Computed values

Within MS2, CaRh2GeP [I4mm] is found to have a density of states within about 0.4 eV of the Fermi level of 0.446 states/eV per atom.
FeCo6Ga5 [Cmmm] was studied in DFT (r2SCAN), where its density of states within about 0.4 eV of the Fermi level equals 0.510 states/eV per atom, its spin polarisation near the Fermi level equals 0.20 % and its largest spin moment on one atom equals 3.025 μB.
Neutral xenon in an interstitial position in Sr2IrCu3Ga4 [P-4m2] (simulation box of 30 atoms) was studied in HISS, where its density of states within about 0.4 eV of the Fermi level equals 0.318 states/eV per atom.
Platinum substituting for cobalt (next to 6 Al and 6 Co) in Co2Cu5Al5 [P3m1] (16.7% Pt substitution) was studied in WC, where its density of states within about 0.4 eV of the Fermi level equals 0.516 states/eV per atom, its spin polarisation near the Fermi level equals -23.62 %, its net spin moment of the cell equals 4.377 μB and its largest spin moment on one atom equals 0.990 μB.
Within DFT (PBEsol), ordered TaTe2.5Se1.5 [Pm] is found to have a density of states within about 0.4 eV of the Fermi level of 0.324 states/eV per atom and an energy of mixing from TaTe4 and TaSe4 in the P4/mcc structure of -3.772 meV/atom.
Nb4WMo5 [P4/mmm] was studied in DFT (r2SCAN), where its density of states within about 0.4 eV of the Fermi level equals 0.579 states/eV per atom.
Y4SbBi3 [P2/c] was studied in hybrid DFT (HSE06) (remark: doubtful), where its density of states within about 0.4 eV of the Fermi level equals 0.097 states/eV per atom.
Within r2SCAN+SOC, Sc2SbBi [P63/mmc] (remark: doubtful) is found to have a density of states within about 0.4 eV of the Fermi level of 0.235 states/eV per atom.